Simulation summary

| compound | space group | functional | μ_spin(Ce) [μB] |
|---|---|---|---|
| CeNi2Al3 | P6/mmm | RPBE | 0.00 |